Relaxed structures from a DFT study of interstitial O near the interface of amorphous Al2O3 on amorphous InGaZn4O7

They can include metastable forms and reference structures, such as a clean host or a free molecule. Learned potentials proposed many of the starting structures, and made any amorphous part.

A periodic cell (Al52Ga11In11O156Zn44), relaxed in r2SCAN:
274
Lattice="11 0 0 0 11 0 0 0 25.5228" pbc="T T T"
Al 3.618 1.356 0.044
Zn 3.554 4.394 0.046
Zn 0.549 1.335 0.19
O 5.511 3.902 0.179
O 8.555 7.753 0.167
Al 10.674 4.58 0.345
Zn 2.238 6.977 0.389
Zn 10.508 7.907 0.44
Zn 5.084 8.641 0.386
Ga 6.643 0.502 0.517
O 7.001 9.732 0.579
In 7.557 5.818 0.671
O 3.205 8.851 0.792
Zn 8.616 2.307 1.424
O 2.987 5.6 1.438
O 6.007 7.2 1.431
O 3.948 1.877 1.702
O 10.423 1.557 1.822
O 6.874 1.369 2.122
O 7.755 3.983 2.063
O 10.846 4.468 2.136
O 0.878 7.602 2.081
In 7.748 8.454 2.116
In 5.695 3.195 2.276
Zn 4.459 6.515 2.379
Zn 1.348 5.694 2.575
O 8.69 6.599 2.557
Zn 2.363 8.902 2.63
Zn 10.729 10.891 2.78
O 9.547 9.361 2.938
O 1.677 10.683 3.024
Ga 3.054 0.953 3.055
Zn 0.335 2.769 3.157
O 4.859 4.873 3.321
Zn 10.484 7.678 3.51
In 8.946 4.813 3.628
O 3.803 7.914 3.608
O 6.963 9.598 3.642
O 2.159 2.432 3.802
O 4.411 10.982 3.814
Zn 6.318 0.627 3.853
O 5.49 2.512 4.379
O 1.954 5.467 4.435
Zn 5.273 8.96 4.423
Ga 8.658 10.023 4.589
O 10.201 3.36 4.696
In 3.422 3.841 4.675
O 10.29 0.169 4.769
Zn 5.737 5.747 4.821
O 0.929 8.376 4.821
O 9.96 6.302 5.016
Zn 2.61 7.303 5.051
Zn 1.021 10.323 5.21
O 7.688 0.45 5.348
O 7.566 5.012 5.26
O 6.359 7.386 5.529
Zn 4.322 0.522 5.698
In 0.381 4.821 5.73
O 8.925 8.64 5.781
Zn 9.449 1.588 5.89
Ga 8.129 6.861 5.885
O 2.464 0.242 6.148
O 4.657 4.66 6.094
In 6.463 3.243 6.167
O 5.113 9.768 6.189
O 1.854 3.591 6.623
In 10.761 7.948 6.57
O 3.278 7.754 6.795
Zn 6.683 10.796 6.91
O 5.432 1.463 7.027
Zn 1.546 1.653 6.986
O 8.229 2.493 7.124
Zn 5.368 8.156 7.211
O 0.589 6.169 7.399
O 0.762 9.536 7.398
Zn 2.818 9.61 7.399
O 10.728 1.5 7.558
O 8.742 6.865 7.698
Zn 4.699 5.107 7.979
O 6.268 4.035 8.209
Zn 2.385 6.779 8.165
O 6.816 9.61 8.425
Zn 9.731 2.877 8.524
Ga 2.008 3.836 8.49
O 5.607 6.762 8.493
Zn 4.268 1.199 8.561
Zn 0.053 10.861 8.604
O 2.563 2.1 8.806
Zn 7.033 2.337 8.753
Zn 7.313 5.63 8.824
Zn 10.24 5.723 8.877
O 3.872 10.313 8.888
O 3.118 5.15 9.1
In 8.42 8.488 9.136
O 8.806 4.479 9.337
O 0.415 4.014 9.371
O 2.28 7.826 9.723
O 9.537 10.162 9.68
O 5.75 1.368 9.899
Zn 5.736 10.224 10.042
O 8.594 2.056 10.062
O 10.344 7.203 10.143
O 1.171 10.984 10.225
Zn 5.552 7.309 10.339
O 7.536 7.081 10.392
In 2.86 9.626 10.65
Ga 8.559 0.379 10.796
In 2.152 1.709 10.918
Ga 0.998 7.338 10.901
Ga 8.432 3.704 11.087
O 3.722 3.145 11.243
Zn 3.526 5.083 11.221
O 4.767 8.852 11.2
Ga 5.432 2.475 11.327
O 6.611 3.914 11.348
Zn 0.395 4.4 11.321
Zn 10.805 10.021 11.397
O 7.185 10.37 11.358
Zn 8.945 6.953 11.734
O 3.491 0.322 11.774
O 9.617 4.971 11.839
O 1.639 5.856 11.898
O 5.006 6.182 11.873
O 1.175 8.803 11.999
O 0.727 2.672 12.132
O 9.763 0.417 12.181
O 9.409 8.633 12.652
Zn 6.47 5.306 12.782
O 8.471 2.656 12.851
Zn 4.779 7.871 12.938
Zn 7.771 9.61 13.03
O 5.651 1.665 13.101
Ga 10.182 1.986 13.087
Al 4.135 0.565 13.36
O 3.544 4.877 13.446
O 8.014 6.253 13.608
Al 2.045 6.189 13.7
Zn 0.016 8.575 13.687
Zn 9.682 5.302 13.809
O 3.033 7.63 13.828
Ga 7.17 2.422 14.112
Zn 4.457 3.219 14.1
O 6.339 8.365 14.086
O 3.2 1.751 14.164
Zn 1.52 2.604 14.157
O 2.361 4.485 14.315
O 0.359 6.681 14.291
O 4.231 10.056 14.32
O 0.151 1.24 14.41
O 10.515 3.735 14.402
O 6.292 4.081 14.377
O 7.213 10.678 14.603
O 1.228 9.66 14.791
Al 2.86 8.991 14.924
Al 7.557 7.344 14.958
Al 5.781 9.8 15.248
Al 0.348 10.997 15.556
O 7.825 1.906 15.777
O 8.991 7.877 15.838
Al 8.126 0.19 15.995
O 4.335 5.64 16.041
O 9.71 10.434 15.979
O 4.535 3.215 16.118
Al 10.753 3.79 16.119
Al 5.925 4.814 16.06
Al 0.34 6.689 16.122
O 6.776 6.418 16.208
O 1.488 3.257 16.283
Al 2.955 4.422 16.271
O 1.918 6.012 16.306
O 5.322 0.191 16.555
O 10.135 5.456 16.579
O 3.18 8.512 16.568
O 6.336 8.929 16.695
O 0.926 0.544 17.04
O 7.417 4.197 16.991
Al 9.73 8.959 16.971
Al 4.821 1.794 17.123
O 0.347 8.218 17.069
O 9.852 2.897 17.265
Al 3.463 6.46 17.435
Al 7.961 2.564 17.53
Al 1.603 2.002 17.57
Al 8.587 5.397 17.553
O 7.722 0.028 17.738
Al 6.403 7.475 17.78
Al 1.949 8.696 17.829
O 3.277 1.551 17.967
O 3.158 4.654 18.045
Al 6.065 10.259 17.978
O 6.154 2.374 18.192
O 5.014 6.57 18.432
O 7.779 6.623 18.553
O 2.459 7.26 18.664
O 9.485 9.446 18.671
O 2.208 10.07 18.863
O 1.079 2.932 18.969
O 8.771 1.92 19.102
Al 10.188 3.09 19.127
O 9.179 4.605 19.109
O 5.972 8.836 19.081
Al 8.934 0.153 19.241
O 5.093 0.161 19.333
Al 3.33 0.367 19.284
Al 2.523 4.171 19.588
Al 5.742 3.1 19.729
O 6.448 4.699 20.053
O 1.123 5.323 20.071
Al 5.178 5.934 20.069
Al 9.997 8.522 20.071
O 3.953 3.063 20.167
Al 8.165 5.647 20.154
O 0.722 8.427 20.174
O 10.675 0.276 20.274
Al 2.007 6.99 20.348
Al 1.178 10.161 20.444
O 9.326 7.011 20.47
Al 5.035 8.643 20.574
O 7.765 10.805 20.566
O 3.571 5.562 20.659
O 2.451 0.43 20.823
Al 6.117 0.338 20.866
O 10.497 3.058 20.968
O 3.309 8.344 21.003
O 5.959 2.068 21.157
O 5.849 7.154 21.188
Al 0.526 4.41 21.43
Al 10.74 1.453 21.681
O 9.524 9.2 21.657
O 5.303 9.985 21.666
Al 4.332 2.602 21.881
O 2.137 3.801 22.032
O 8.353 5.563 22.027
O 1.825 6.653 22.154
Al 9.025 7.31 22.197
Al 8.409 10.491 22.241
O 0.948 10.081 22.384
O 9.234 1.137 22.538
Al 3.272 5.334 22.517
Al 2.352 0.324 22.608
O 3.983 1.135 22.793
O 4.708 4.074 22.835
Al 2.974 8.069 22.769
O 1.07 1.628 22.942
O 6.839 0.319 23.011
O 10.757 4.848 22.977
O 7.624 7.953 23.002
Al 5.971 7.219 23.083
O 4.208 6.821 23.173
Al 8.933 4.598 23.348
O 10.429 7.506 23.292
O 7.54 3.385 23.404
Al 10.614 9.32 23.391
Al 5.073 10.559 23.398
O 3.259 9.844 23.503
Al 7.895 1.667 23.559
Al 0.81 6.366 23.673
Al 1.64 3.272 23.767
O 8.963 9.954 23.91
Al 6.034 4.225 24.016
O 2.269 5.091 24.097
O 5.748 8.864 24.102
O 6.541 5.885 24.21
O 1.934 7.868 24.245
Al 7.695 8.893 24.558
O 3.022 2.74 24.749
Al 2.118 9.573 25.024
O 5.046 0.411 25.098
O 0.39 3.165 25.101
O 9.061 4.732 25.133
O 0.294 9.546 25.106
O 8.014 1.482 25.284
O 0.333 6.149 25.438
O 2.172 0.33 25.495

A periodic cell (Al52Ga11In11O156Zn44, charge -2), relaxed in r2SCAN:
274
Lattice="11 0 0 0 11 0 0 0 25.5228" pbc="T T T"
Al 3.596 1.343 0.042
Zn 3.531 4.389 0.045
Zn 0.529 1.325 0.187
O 5.49 3.893 0.175
O 8.529 7.738 0.16
Al 10.655 4.57 0.347
Zn 2.204 6.975 0.395
Zn 5.06 8.635 0.385
Ga 6.628 0.498 0.517
Zn 10.482 7.902 0.453
O 6.982 9.727 0.567
In 7.538 5.812 0.674
O 3.182 8.845 0.786
Zn 8.594 2.312 1.432
O 2.959 5.599 1.435
O 5.983 7.2 1.432
O 3.925 1.875 1.695
O 10.405 1.572 1.816
O 6.848 1.381 2.111
O 7.741 3.992 2.07
O 10.829 4.468 2.137
O 0.855 7.601 2.087
In 7.733 8.454 2.107
In 5.67 3.203 2.268
Zn 4.422 6.529 2.378
Zn 1.326 5.697 2.588
O 8.662 6.601 2.551
Zn 2.333 8.918 2.621
Zn 10.731 10.896 2.755
O 9.541 9.379 2.879
O 1.665 10.702 2.969
Ga 3.03 0.969 3.06
Zn 0.318 2.766 3.167
O 4.825 4.88 3.295
Zn 10.46 7.712 3.534
In 8.946 4.823 3.635
O 3.779 7.944 3.591
O 6.951 9.667 3.574
O 4.386 0.013 3.827
O 2.149 2.456 3.795
Zn 6.28 0.686 3.871
O 5.503 2.558 4.364
O 1.953 5.486 4.435
Zn 5.274 9.001 4.355
Ga 8.628 10.077 4.53
O 10.264 0.202 4.729
O 10.195 3.364 4.704
In 3.413 3.852 4.704
Zn 5.751 5.735 4.767
O 0.893 8.384 4.837
O 9.978 6.287 4.992
Zn 2.58 7.334 5.04
O 7.688 0.508 5.311
O 7.574 5.041 5.268
Zn 0.923 10.314 5.268
O 6.345 7.411 5.396
O 8.929 8.641 5.632
Zn 4.268 0.484 5.741
In 0.385 4.827 5.745
Ga 8.098 6.907 5.848
Zn 9.44 1.624 5.892
O 2.402 0.229 6.119
O 4.683 4.692 6.075
O 5.224 9.817 6.123
In 6.461 3.259 6.192
O 1.885 3.613 6.6
In 10.701 7.914 6.592
O 3.245 7.828 6.771
Zn 6.703 10.916 6.92
O 5.376 1.515 6.992
Zn 1.564 1.676 6.991
O 8.208 2.487 7.147
Zn 5.296 8.2 7.08
O 0.608 6.166 7.412
O 0.652 9.563 7.377
O 10.727 1.545 7.532
Zn 2.682 9.637 7.458
O 8.83 7.002 7.63
Zn 4.782 5.21 7.946
O 6.326 4.12 8.206
Zn 2.382 6.823 8.167
O 5.745 6.872 8.329
Ga 2.067 3.858 8.493
O 6.898 9.812 8.463
Zn 4.282 1.244 8.589
Zn 9.773 2.913 8.555
Zn 0.056 10.931 8.627
O 2.548 2.099 8.752
Zn 7.077 2.448 8.838
O 3.833 10.366 8.8
Zn 7.402 5.702 8.85
O 3.184 5.2 8.995
Zn 10.364 5.72 9.013
In 8.479 8.627 9.073
O 8.866 4.523 9.335
O 0.5 4.01 9.428
O 2.386 7.88 9.719
O 9.598 10.222 9.729
O 5.773 1.424 9.899
O 8.656 2.105 10.072
Zn 5.679 7.608 10.107
Zn 5.893 10.411 10.111
O 1.202 0.009 10.202
O 10.557 7.14 10.282
O 7.676 7.189 10.28
In 2.921 9.717 10.627
Ga 8.687 0.472 10.916
In 2.11 1.762 10.921
O 3.733 3.141 11.043
Ga 1.233 7.301 11.013
Zn 3.842 5.094 11.081
O 4.875 9.066 11.124
Ga 8.446 3.714 11.163
O 6.614 3.921 11.329
Ga 5.418 2.489 11.387
Zn 0.496 4.47 11.433
Zn 10.867 9.97 11.439
O 5.192 6.435 11.486
O 7.298 10.486 11.457
Zn 8.989 6.973 11.738
O 3.454 0.403 11.813
O 9.66 4.948 11.866
O 1.915 5.78 11.891
O 1.322 8.827 12.028
O 9.978 0.491 12.19
O 0.766 2.726 12.207
O 9.49 8.699 12.59
O 8.418 2.508 12.795
Zn 6.267 5.322 12.807
Zn 4.887 7.928 12.775
O 5.622 1.674 13.116
O 4.295 4.903 13.112
Zn 7.835 9.587 13.079
Ga 10.198 2.063 13.197
Al 4.125 0.583 13.406
O 7.959 6.298 13.528
Al 2.827 5.797 13.552
Zn 0.096 8.476 13.676
Zn 9.681 5.388 13.844
O 3.198 7.51 13.788
Ga 7.155 2.444 14.135
O 6.34 8.367 14.062
Zn 1.581 2.646 14.187
Zn 4.309 3.322 14.164
O 3.225 1.701 14.323
O 4.229 10.017 14.283
O 10.239 3.663 14.438
O 6.431 4.088 14.45
O 0.083 6.697 14.362
O 0.216 1.275 14.482
O 2.245 4.441 14.473
O 7.213 10.643 14.629
O 1.277 9.621 14.781
Al 7.495 7.287 14.948
Al 2.89 8.881 14.864
Al 5.762 9.77 15.228
Al 0.393 10.961 15.552
O 7.812 1.871 15.809
O 8.818 7.904 15.934
Al 8.137 0.165 15.997
O 4.24 5.606 16.015
O 9.728 10.42 15.964
O 4.654 3.2 16.142
Al 10.655 3.734 16.118
Al 5.857 4.733 16.071
Al 0.277 6.654 16.11
Al 2.739 4.474 16.236
O 6.705 6.357 16.201
O 1.359 3.223 16.394
O 1.83 6.043 16.477
O 3.161 8.465 16.54
O 5.294 0.154 16.553
O 10.076 5.411 16.614
O 6.209 8.867 16.689
Al 9.695 8.953 16.972
O 0.904 0.477 17.084
Al 4.806 1.762 17.106
O 7.353 4.162 17.093
O 0.295 8.198 17.076
O 9.792 2.861 17.318
Al 3.425 6.418 17.446
Al 7.915 2.526 17.549
Al 1.555 1.955 17.605
Al 8.553 5.346 17.583
Al 6.372 7.412 17.749
O 7.703 10.942 17.735
Al 1.923 8.654 17.782
Al 6.023 10.192 17.948
O 3.253 1.522 17.967
O 3.126 4.598 18.036
O 6.131 2.277 18.239
O 4.99 6.515 18.431
O 7.735 6.577 18.574
O 2.479 7.274 18.697
O 9.481 9.427 18.692
O 2.173 10.011 18.864
O 1.052 2.863 19.042
O 8.728 1.869 19.139
O 5.971 8.788 19.09
Al 8.896 0.107 19.24
Al 10.143 3.05 19.151
O 9.159 4.577 19.162
O 5.044 0.08 19.324
Al 3.29 0.314 19.257
Al 2.486 4.123 19.568
Al 5.713 3.067 19.732
O 6.415 4.66 20.09
O 1.107 5.297 20.078
Al 5.154 5.903 20.069
Al 9.982 8.493 20.08
O 3.927 3.042 20.182
Al 8.129 5.625 20.166
O 0.699 8.386 20.224
O 10.664 0.244 20.297
Al 1.996 6.966 20.353
Al 1.161 10.122 20.441
O 9.289 6.994 20.482
Al 5.021 8.619 20.571
O 7.736 10.769 20.581
O 3.55 5.543 20.673
Al 6.078 0.296 20.81
O 2.443 0.384 20.821
O 10.451 3.035 21.005
O 3.301 8.329 21.026
O 5.924 2.015 21.16
O 5.823 7.124 21.199
Al 0.502 4.38 21.427
Al 10.717 1.423 21.687
O 9.504 9.179 21.671
O 5.3 9.963 21.674
Al 4.31 2.572 21.883
O 2.109 3.779 22.048
O 8.324 5.551 22.047
O 1.81 6.63 22.164
Al 9 7.294 22.204
Al 8.379 10.466 22.251
O 0.935 10.055 22.404
O 9.212 1.108 22.549
Al 3.248 5.311 22.516
Al 2.332 0.296 22.605
O 3.955 1.115 22.81
O 4.687 4.045 22.842
Al 2.96 8.047 22.777
O 1.051 1.603 22.948
O 10.739 4.834 22.979
O 7.597 7.944 23.002
O 6.827 0.286 23.065
Al 5.947 7.199 23.083
O 4.187 6.793 23.192
Al 8.919 4.576 23.349
O 10.405 7.485 23.299
O 7.522 3.363 23.408
Al 10.593 9.299 23.391
Al 5.061 10.545 23.398
O 3.248 9.822 23.509
Al 7.879 1.644 23.569
Al 0.789 6.348 23.673
Al 1.619 3.253 23.768
O 8.95 9.931 23.921
Al 6.017 4.209 24.013
O 2.245 5.076 24.105
O 5.723 8.841 24.105
O 6.522 5.869 24.215
O 1.91 7.854 24.246
Al 7.668 8.883 24.555
O 2.998 2.731 24.758
Al 2.096 9.562 25.015
O 5.024 0.395 25.108
O 0.366 3.155 25.099
O 9.041 4.715 25.136
O 0.273 9.529 25.113
O 8.009 1.475 25.294
O 0.307 6.14 25.442
O 2.149 0.32 25.478

A periodic cell (Al52Ga11In11O156Zn44, charge +2), relaxed in r2SCAN:
274
Lattice="11 0 0 0 11 0 0 0 25.5228" pbc="T T T"
Al 3.635 1.381 0.039
Zn 3.582 4.423 0.059
Zn 0.561 1.357 0.188
O 5.543 3.945 0.17
O 8.557 7.757 0.162
Al 10.683 4.601 0.371
Zn 2.245 6.987 0.391
Zn 5.094 8.653 0.386
Ga 6.652 0.511 0.517
Zn 10.51 7.922 0.456
O 7.002 9.74 0.586
In 7.548 5.819 0.66
O 3.215 8.863 0.797
Zn 8.626 2.324 1.411
O 6.012 7.206 1.429
O 2.994 5.617 1.451
O 3.967 1.902 1.698
O 10.431 1.577 1.819
O 6.885 1.377 2.122
O 7.773 3.994 2.068
O 0.886 7.611 2.103
In 7.75 8.448 2.115
O 10.855 4.485 2.163
In 5.722 3.208 2.265
Zn 4.472 6.524 2.385
Zn 1.364 5.707 2.597
O 8.71 6.611 2.575
Zn 2.386 8.89 2.63
Zn 10.701 10.895 2.724
O 9.554 9.357 2.933
Ga 3.067 0.965 3.025
O 1.678 10.688 3.005
Zn 0.344 2.776 3.169
O 4.894 4.883 3.323
Zn 10.494 7.678 3.526
In 8.969 4.821 3.635
O 3.804 7.902 3.635
O 6.965 9.582 3.65
Zn 6.32 0.613 3.831
O 2.169 2.416 3.825
O 4.404 10.978 3.802
O 5.481 2.504 4.377
Zn 5.277 8.952 4.423
O 1.97 5.453 4.459
In 3.458 3.841 4.643
Ga 8.674 10.014 4.581
O 10.309 0.166 4.748
O 10.22 3.361 4.723
Zn 5.764 5.761 4.83
O 0.969 8.396 4.854
O 9.987 6.314 5.045
Zn 1.097 10.354 5.024
Zn 2.637 7.279 5.098
O 7.684 0.429 5.335
O 7.589 5.017 5.275
O 6.389 7.394 5.557
Zn 4.299 0.525 5.673
In 0.402 4.822 5.759
O 8.964 8.654 5.795
Zn 9.446 1.566 5.855
Ga 8.171 6.876 5.886
In 6.466 3.245 6.141
O 4.667 4.66 6.088
O 2.436 0.196 6.161
O 5.027 9.741 6.196
In 10.804 7.974 6.592
O 1.852 3.554 6.673
Zn 1.514 1.642 6.915
O 3.298 7.652 6.868
Zn 6.649 10.756 6.854
O 5.416 1.438 7.027
O 8.22 2.446 7.102
Zn 5.361 8.112 7.208
O 0.612 6.16 7.438
Zn 2.867 9.559 7.352
O 10.734 1.422 7.555
O 8.753 6.89 7.722
O 0.886 9.319 7.672
Zn 4.68 5.072 7.977
O 6.264 3.996 8.202
Zn 2.351 6.796 8.29
Zn 9.744 2.842 8.443
O 6.755 9.592 8.388
Zn 4.225 1.134 8.526
Ga 1.999 3.785 8.528
O 5.634 6.715 8.502
Zn 0.12 10.804 8.595
Zn 6.978 2.25 8.671
Zn 7.329 5.619 8.698
O 2.589 2.08 8.937
Zn 10.307 5.758 8.925
O 3.844 10.258 8.915
In 8.307 8.461 9.141
O 8.841 4.487 9.178
O 3.145 5.052 9.167
O 0.399 3.95 9.392
O 9.531 10.085 9.605
O 5.7 1.359 9.88
O 8.596 2.033 10.026
O 2.489 7.521 10.027
Zn 5.702 10.208 10.009
O 10.494 7.072 10.339
Zn 5.548 7.205 10.348
O 1.143 10.9 10.282
O 7.567 7.019 10.447
Ga 8.557 0.32 10.667
In 2.848 9.537 10.655
Ga 8.419 3.744 10.848
In 2.155 1.628 10.97
Zn 3.451 5.131 11.23
Ga 1.117 7.159 11.176
O 4.817 8.823 11.166
Ga 5.457 2.431 11.329
O 6.666 3.836 11.347
Zn 0.353 4.274 11.326
Zn 10.751 9.806 11.292
O 7.201 10.321 11.28
O 3.784 3.193 11.65
O 3.477 0.263 11.819
O 9.555 4.832 11.798
Zn 9.018 6.888 11.798
O 4.951 6.147 11.965
O 9.68 0.27 12.138
O 1.29 8.771 12.056
O 0.707 2.546 12.161
O 1.6 5.602 12.157
O 9.478 8.632 12.619
Zn 6.444 5.221 12.737
Zn 5.096 7.964 12.856
O 5.707 1.524 13.019
Ga 10.199 1.763 12.992
Zn 7.909 9.708 12.988
O 8.61 2.715 13.181
Al 4.181 0.533 13.377
O 7.973 6.108 13.627
Zn 9.217 4.626 13.744
Zn 0.112 8.724 13.665
Zn 4.258 3.31 13.806
O 6.554 8.474 14.05
Ga 7.116 2.171 14.133
Al 1.322 5.451 14.067
O 3.58 7.749 14.145
O 3.336 1.65 14.348
Zn 1.601 2.467 14.275
O 6.17 3.92 14.288
O 2.632 4.22 14.303
O 0.327 6.936 14.264
O 10.945 4.211 14.398
O 4.302 10.052 14.377
O 0.055 1.326 14.508
O 3.297 6.425 14.461
O 7.257 10.868 14.559
O 1.319 9.805 14.819
Al 7.571 7.27 14.937
Al 2.909 9.138 15.108
Al 5.891 9.872 15.214
Al 0.312 0.039 15.619
O 3.911 5.963 15.751
O 7.858 1.951 15.862
O 8.983 7.848 15.852
O 9.674 10.418 15.945
Al 6.038 4.657 15.97
Al 10.962 6.852 15.991
Al 8.135 0.245 16.053
O 1.329 5.576 16.064
O 6.499 6.403 16.054
Al 0.027 4.142 16.228
Al 2.87 4.331 16.176
O 1.559 3.076 16.305
O 4.624 3.477 16.272
O 5.392 0.272 16.545
O 9.927 5.588 16.588
O 3.021 8.393 16.674
O 6.351 8.959 16.653
O 7.467 4.248 16.942
Al 9.635 8.999 17.006
Al 4.874 1.89 17.131
O 0.259 8.266 17.057
O 0.83 0.478 17.163
O 9.987 3.14 17.249
Al 8.068 2.657 17.52
Al 3.383 6.6 17.483
Al 1.598 1.922 17.618
Al 8.59 5.388 17.658
Al 6.335 7.485 17.716
O 7.74 10.971 17.764
O 3.313 1.538 17.934
O 3.043 4.83 17.89
Al 1.765 8.706 17.961
Al 6.064 10.295 17.988
O 6.232 2.429 18.206
O 4.961 6.527 18.327
O 7.701 6.647 18.497
O 2.304 7.221 18.677
O 9.476 9.471 18.698
O 2.255 10.086 18.89
O 8.897 1.92 18.983
O 1.153 2.967 18.965
O 5.838 8.823 19.009
Al 10.256 3.151 19.114
O 9.121 4.609 19.191
O 5.135 0.204 19.348
Al 8.962 0.174 19.254
Al 3.374 0.39 19.3
Al 2.519 4.236 19.485
Al 5.759 3.143 19.732
Al 5.159 5.982 20.035
O 3.956 3.156 20.077
O 6.432 4.758 20.053
O 1.108 5.311 20.084
O 0.712 8.471 20.11
Al 9.982 8.559 20.093
Al 8.113 5.682 20.21
O 10.687 0.29 20.288
Al 1.988 6.98 20.386
O 9.242 7.074 20.454
Al 1.194 10.198 20.467
O 3.542 5.623 20.607
Al 5 8.691 20.571
O 7.777 10.858 20.569
O 2.461 0.485 20.823
Al 6.132 0.397 20.92
O 10.537 3.056 20.95
O 3.274 8.372 20.991
O 5.837 7.198 21.146
O 5.911 2.128 21.162
Al 0.58 4.374 21.452
Al 10.748 1.464 21.695
O 9.545 9.231 21.677
O 5.288 10.019 21.661
Al 4.24 2.677 21.849
O 2.211 3.783 22.053
O 8.38 5.59 22.052
O 1.817 6.664 22.163
Al 9.023 7.335 22.209
Al 8.416 10.517 22.25
O 0.967 10.094 22.381
O 9.237 1.163 22.543
Al 3.289 5.369 22.524
Al 2.361 0.362 22.618
O 3.975 1.188 22.786
O 4.717 4.133 22.803
Al 2.964 8.111 22.772
O 6.832 0.36 22.972
O 1.068 1.652 22.963
O 10.795 4.827 22.985
O 7.617 7.996 22.982
O 4.208 6.867 23.142
Al 5.968 7.259 23.073
O 10.435 7.518 23.288
O 7.552 3.415 23.395
Al 8.963 4.605 23.36
Al 10.619 9.34 23.403
Al 5.067 10.588 23.4
O 3.262 9.877 23.506
Al 7.892 1.697 23.556
Al 0.815 6.379 23.687
Al 1.657 3.302 23.799
O 8.961 9.977 23.92
Al 6.042 4.259 23.99
O 2.285 5.124 24.101
O 5.749 8.896 24.098
O 6.537 5.923 24.192
O 1.938 7.892 24.248
Al 7.697 8.907 24.562
O 3.049 2.775 24.759
Al 2.126 9.596 25.036
O 5.059 0.437 25.09
O 0.416 3.194 25.133
O 9.075 4.744 25.142
O 0.299 9.566 25.116
O 8.011 1.497 25.276
O 0.339 6.169 25.449
O 2.188 0.353 25.505
